Crystal & Symmetry & System & Theory & Remark & Calculated electronic band gap [eV] \\
\hline
tetragonal ScCr₄C₄ & I4/m & - & vdW-DF2 & - & 0.00 \\
monoclinic Pb₃Mg₂S₅ & C2/m & on the lattice of Pb3Cd2S5 & r²SCAN & - & 1.46 \\
monoclinic Si₅Ge₃C₂ & Cm & at 12 GPa & LDA & - & 0.00 \\
trigonal HfMo₂Se₂Te₄ & P3m1 & on the lattice of TiMo2Se2Te4 & HSE & - & 0.00 \\
trigonal K₃Cl₂Br & P3̄m1 & - & HSE06@PBE & - & 5.81 \\
monoclinic CsRbNa₂Cd₂O₄ & C2 & +2.4% biaxial strain in the (001) plane, other dimensions held & GGA-PBEsol & - & 1.21 \\
orthorhombic Sc₃Hf₂TiIr₆ & Cmmm & - & BEEF-vdW & - & 0.00 \\
orthorhombic CsNbS₃ & Amm2 & - & HSE & - & 1.71 \\
Hf2Si & I4/mcm & - & HSE & - & 0.00 \\
monoclinic strontium scandate (SrSc₂O₄) & C2/m & - & HSE06+D3(BJ) & - & 4.78 \\
monoclinic BaCdTiSe₄ & P2₁/m & on the lattice of BaSrTiSe4 & r²SCAN & doubtful: a control may not isolate what it is meant to, or may not be quite as described & 1.56 \\
monoclinic MnAu₃Ga & P2₁/m & - & r²SCAN & - & 0.00 \\
tetragonal Cs₃RbO₂ & P4̄m2 & - & HSE & - & 2.70 \\
Fe2Ni9Ge & P4/mmm & - & BEEF-vdW & - & 0.00 \\
triclinic HfPtS₄ & P1̄ & on the lattice of HfPtSe4 & HSE06+D3(BJ) & doubtful: a control may not isolate what it is meant to, or may not be quite as described & 1.87 \\
triclinic AgSb₂Br₁₂ & P1̄ & - & HSE06+D3(BJ) & - & 0.00 \\